DFT results

[ωB97M-V//ωB97X-D3(BJ)] gaseous IrBr2⁺, quintet, cation of: iridium dibromide (remark: the singlet is spin-contaminated, so the true gap may differ much; a ground state's spin is unsure): E_el(S = 0) − E_el(S = 2) = 0.29 eV
[B2GP-PLYP-D3(BJ)//ωB97X-D3(BJ)] gaseous RuHCl, name: chlorohydridoruthenium (remark: the singlet is spin-contaminated, so the true gap may differ much; a ground state's spin is unsure): E_el(S = 0) − E_el(S = 2) = 0.42 eV